HSE06 ΔSCF on r2SCAN+rVV10 geometries run on bare non-crystalline InGaZnO4, O atom (in CHO2; bonded to C, and to Zn of the surface) of reacted HCOOH (split into CHO2 (on In and Zn) and H (on O)), surface concentration Γ = 0.86 nm⁻² (remark: not checked against measurements; one small patch, and a learned potential made the glass; other products may be lower) finished: O 1s BE shift (reference: O attached to C in HCOOH vapor) = -0.59 eV
HSE06 ΔSCF on r2SCAN geometries run on α-quartz SiO2 (space group P3221), Sn on Si's site next to a vacancy of O, charge 0, atom: O with 1 Si at 1.60 Å and 1 Sn at 1.97 Å, 2.0 Å from the defect (remark: such values missed their lab check) finished: change in oxygen 1s binding energy from its perfect-crystal value = -1.27 eV
PBEsol ΔSCF on r2SCAN geometries run on baddeleyite-type HfO2, Li at an interstitial site, charge +1, atom: O with 1 Li at 1.81 Å and 3 Hf at 2.11 to 2.16 Å, 1.8 Å from the defect (remark: such values missed their lab check) finished: O 1s XPS chemical shift vs. the equivalent site in the defect-free crystal = 0.44 eV, ΔE_B(O 1s) relative to the perfect-crystal O site average = 0.20 eV
r2SCAN ΔSCF on r2SCAN+rVV10 geometries run on Si(100)-(2×1), with one OH and one H on each dimer, and every OH on the same side of the row, O atom (bonded to C and Hf; accepting an H bond from O; one of 4 alike) of intact adsorbed Hf(OMe)4, coverage 0.85 per nm² (remark: not checked against measurements) finished: E_B(O 1s) − E_B(O 1s of O bonded to C and Hf in Hf(OMe)4 gas) = -0.94 eV, initial-state part of the O 1s shift (relative to O bonded to C and Hf in gaseous Hf(OMe)4) = 0.37 eV, final-state (screening) part of the O 1s shift (relative to O bonded to C and Hf in gaseous Hf(OMe)4) = -1.31 eV
HSE06 ΔSCF on r2SCAN geometries run on In-Ga-Zn oxide (amorphous, 1:3:6 metal atomic ratio), O atom (neighbours Zn at 1.86 Å (which has 3 O), Ga at 1.89 Å (4 O), Zn at 1.95 Å (3 O), Zn at 2.17 Å (3 O); 2.7 Å from the defect) at an O vacancy (charge 0; the missing O was bonded to 1 Ga and 2 Zn; nearest metals Zn at 1.6 Å, Ga at 1.6 Å, Zn at 2.2 Å, Zn at 2.6 Å and Ga at 3.3 Å) (remark: not checked against measurements; a learned potential made the glass) finished: O 1s chemical shift in binding energy, referenced to the average of all O sites in the defect-free film = 0.55 eV
r2SCAN ΔSCF on HSE06 geometries run on amorphous InGaZnO4 capped with amorphous HfO2, O atom (bonded to 1 Al at 1.82 Å, 1 Ga at 1.90 Å and 1 In at 2.27 Å; bonded to the added Al; 6.5 Å into the amorphous InGaZnO4 from the interface) at Al on Ga's site with added H (charge +1; 6.1 Å into the amorphous InGaZnO4 from the interface) in a stack (remark: atoms' shifts narrowly missed their lab check; one small model of the interface) finished: O 1s binding energy shift relative to the average inside the defect-free amorphous InGaZnO4 = 1.23 eV
HSE06 ΔSCF run on SiO2 on (110) silicon, O atom (bonded to 2 Si at 1.61 to 1.64 Å with an angle of 153°; 0.4 Å into the amorphous SiO2 from the interface) in a stack (remark: atoms' shifts narrowly missed their lab check; one small model of the interface) finished: O 1s CLS vs. mean BE inside a-SiO2 = -0.95 eV